Calculated properties

When a TiN(100) contact to 1L-BiOCl is calculated with r2SCAN+rVV10 with HSE06 band edges (remark: this method failed a lab check: a barrier's change between two contacts, against spectra), the electron barrier is -0.703 eV. We ran HSE06+SOC on the In0.125Al0.375Ga0.5N/GaN interface, coherently strained to (0001)-oriented ZnO (remark: this method failed a lab check: barrier for holes) and found that its hole barrier from the first layer into the second is -0.200 eV. We ran r2SCAN with HSE06 band edges on a Nb-for-Zr substitution in Ba7Zr(BO3)6 [R-3, no. 148] (remark: further charges may be stable) and found that its zero phonon line (hole capture at charge 0) is 3.46 eV, its classical barrier to nonradiative capture (hole capture at charge 0) is 1.13 eV and its emission peak if radiative (hole capture at charge 0) is 2.29 eV. When La2FeIr2 [Immm, no. 71] is calculated with r2SCAN+SOC, the orbital moments (spins along [1 −0.95 0], Fe) is 0.036 μB, the orbital moments (spins along [1 −0.95 0], Ir) is 0.019 μB, the orbital moments (spins along [1 0.52 0], Fe) is 0.038 μB and the orbital moments (spins along [1 0.52 0], Ir) is -0.008 μB.